Computed values

bilayer of GaSe-type In2SSe (Se-In-In-S from the bottom) on InSe sliding from AbbA BccB to AbbA CaaC stacking, stacking listed bottom to top, anions in uppercase, layers strained to a common in-plane lattice constant / HSE06-D3(BJ) on r2SCAN+rVV10 geometries (remark: not checked against measurements) / change in electrostatic potential difference across the slab (vacuum above minus vacuum below): 6.9 mV / reversible 2D polarisation P$_{⊥}$ (half the absolute change in perpendicular dipole moment per unit area): 0.030 pC/m